{"formula": "rhombohedral barium titanate", "case": "point defect Ar_i", "xc": "r²SCAN with HSE06 band edges", "remark": "the carriers may be the host's own; a lower state may be missing; the guest may have taken a host atom's site; the host's gap is unsure; the carriers probably lie mostly on the host's atoms", "(+3/+2) defect level above the top of the valence band [eV]": 0.81, "(+3/+2) defect level below the bottom of the conduction band [eV]": 3.15, "(+2/0) defect level above the top of the valence band [eV]": 2.40, "(+2/0) defect level below the bottom of the conduction band [eV]": 1.56}
{"formula": "Mo(110) + 28.6 H/nm² (adsorbed on the bare surface)", "case": "reaction 1/2 H2(g) → H(surface), 0.84 nm² cell", "xc": "rev-vdW-DF2//r²SCAN+rVV10", "remark": "r2SCAN+rVV10 missed its lab check; a rebuilt layer, which a real surface needn't reach", "average ΔE of reaction over the coverage range from zero to the present coverage [eV]": -0.29, "average ΔE of reaction over the coverage range from 21.5 per nm² to the present coverage [eV]": 0.23}
{"formula": "SiO2/relaxed Si0.5Ge0.5(001)", "case": "O atom (bonded to 2 Si at 1.59 Å with an angle of 166°; 6.0 Å into the amorphous SiO2 from the interface) in a stack", "xc": "HSE06 hybrid DFT", "remark": "one small model of the interface; the alloy is an ordered stand-in", "IAO atomic charge of oxygen in the electronic ground state [e]": -0.93}
{"formula": "SiGe (F-43m) with Bi on 3.7% of the Si sites (8.7×10²⁰ cm⁻³)", "case": "ordered alloy, periodic array of neutral dopants, at the undoped r2SCAN lattice, no spin-orbit coupling", "xc": "LAK on r²SCAN geometries", "remark": "not checked against measurements", "Fermi level relative to the conduction band minimum of the undoped host at the same electron concentration with a jellium background [eV]": 0.252}